At the r²SCAN-D4//ωB97X-D3(BJ) level, the gas-phase dissociation Ir(MeCp)(cod) → Ir(cod) + MeCp (cod: 1,5-cyclooctadiene) (remark: not checked against measurements) shows a BDE at 0 K of 4.74 eV. At the r²SCAN-D4/SMD//B3LYP-D4 level, the wet-etch step in which aqueous F⁻ breaks the Si-Ge bond of the SiGe cluster model SiH(GeH3)(OH)-GeH3 (3 further explicit waters, etchant at 1 mol/L, associative path) (remark: this method missed its lab check) shows a reactant-complex free energy at 25 °C, referenced to the free reactants of 15.0 kJ/mol, a Gibbs energy of activation Δ‡G for TS1 measured from the isolated reactants (formation of the Si-F bond, 25 °C) of 36.4 kJ/mol, a ΔG(INT1, adduct) at 25 °C relative to separated reactants of 24.0 kJ/mol, a G_rel(TS2) at 25 °C (Si–Ge bond rupture, isolated reactants = 0) of 34.9 kJ/mol, a Gibbs free energy of the second intermediate (bond cleaved, new group on the central atom) relative to the separated reactants at 25 °C of 27.9 kJ/mol and a ΔG(separated reactants → H-transfer TS3) at 25 °C of 25.1 kJ/mol. At the HSE06 ΔSCF level, an O atom (bonded to 3 Hf at 2.04 to 2.16 Å; 1.8 Å from the defect's centre; 3.4 Å into the amorphous HfO2 from the interface) at an O vacancy (charge +2; 2.7 Å into the amorphous HfO2 from the interface) in a stack of amorphous HfO2 on amorphous SiO2 (remark: atoms' shifts narrowly missed their lab check; one small model of the interface; includes a wider rearrangement of the stack) shows an O 1s core-level shift (CLS) referenced to the same atom in the defect-free cell of 0.85 eV. According to r²SCAN-D4/SMD//B3LYP-D4, H2O2-mediated oxidation of the SiGe model compound Ge(SiH3)2F–H at the Ge–H bond in water (3 further explicit waters, etchant at 1 mol/L, multistep oxidation) (remark: this method missed its lab check; the change with temperature is unreliable; ωB97M-V's barriers for Ge and SiGe are far above those from measured etch rates) has a per-bond log10 TST rate (rate in s⁻¹) for 1 M etchant at T = 80 °C of -3.1.